Simulation summary

| Formula | Symmetry | Case | Functional | Remark | Result |
|---|---|---|---|---|---|
| Ca3Ag4Ge4 | Immm | (100) surface, ending in Ca3Ag4Ge4 over Ca3Ag4Ge4 | r2SCAN | - | isotropic part of the surface stress tensor (positive for tension) 0.4 N/m |
| coesite (SiO2) | - | O-site vacancy (V(O)), 8f (0.23, 0.35, 0.67), growth conditions giving the lowest defect formation energy | r²SCAN with HSE06 band edges | further charges may be stable | midgap formation energy 1.29 eV |
| MgCu2SiS4 | No. 121 | N dopant on a S site (N(S)), in the growth regime where the defect forms most readily | r²SCAN with HSE06 band edges | further charges may be stable | midgap formation energy 1.80 eV |
| Ir3Si2 | No. 164 | neutral Ir-site vacancy (V(Ir)), lattice site 1a (0 0 0), μ_Ir at the Ir-rich limit | r2SCAN | - | formation energy 2.10 eV |
| GaO | P41212 | F on O's site, in the growth that favours it most | r²SCAN with HSE06 band edges | further charges may be stable | midgap formation energy 0.71 eV |
| marcasite-type RuP2 | - | Si dopant on a P site (Si(P)) | r²SCAN with HSE06 band edges | further charges may be stable | unpaired electron count at charge 0 1; unpaired electron count at charge -1 0.00 |
| AlInCu2Te4 | No. 121 | neutral Cu-site vacancy (V(Cu)), under copper-rich conditions | r²SCAN+rVV10 | - | formation energy before relaxation 0.35 eV |
| Zr3NbC4 | R-3m | (0001) surface, ending in half a plane of Nb over C | r2SCAN | - | work function φ 2.92 eV |